Computed values

According to r²SCAN, monoclinic BaCO3 (P21/m) has an average distance between Ba and its 12 nearest neighbours of 2.912 Å.